Computed values

crystal, space group, case, method, formation energy [eV per atom], measured
MgPNS2, P212121, -, r2SCAN+rVV10, -0.89, -
Ba3Ru2P4, P21, -, r2SCAN, -1.13, -
Bi3RhZrIr3O14, R-3m, -, PBEsol, -1.35, -
LiTaNb2N4, Pmma, -, r2SCAN, -1.37, -
NiCu6Sn, Pmmn, -, r2SCAN, -0.04, -
Co3MnSe4, Cm, -, r2SCAN+rVV10, -0.35, -
Ca2SiO4 (calcium orthosilicate), Fddd, no spin, r2SCAN, -3.31, "Ca2SiO4 (β, P21/c): formation enthalpy -2252 kJ/mol (298 K)"
AgSnF6, P-1, -, r2SCAN, -2.17, -
Na2MgMn2P2H2, Cmce, -, r2SCAN, -0.57, -
AuSiNS, Pbca, -, r2SCAN+rVV10, -0.52, -
Au4MoTe4, P-1, -, r2SCAN+rVV10, -0.04, -
Sr2RhO5, P212121, -, r2SCAN, -1.94, -
Gd2MgO4, P-3m1, -, r2SCAN, -3.44, -
K3SbTe4, I-43m, -, r2SCAN+rVV10, -0.81, -
SbBSeS3, P21/c, -, r2SCAN, -0.32, -
Li3Y2InF12, C2/c, -, r2SCAN, -3.69, -
V2Mn2C, P4/mmm, -, r2SCAN, -0.29, -
SiSb4, I41/a, -, r2SCAN+rVV10, 0.37, -
Ta5Ge, P-3c1, -, r2SCAN, -0.18, -
SnGe2Si, R-3m, -, r2SCAN, 0.08, -
VWSi2, Pm, -, r2SCAN, -0.37, -
MgSnO, Pmmm, -, r2SCAN+rVV10, -1.96, -
Sr2Zn2TiN4, Ccce, -, r2SCAN, -0.87, -
VCu2Zn, Pmma, -, r2SCAN, 0.02, -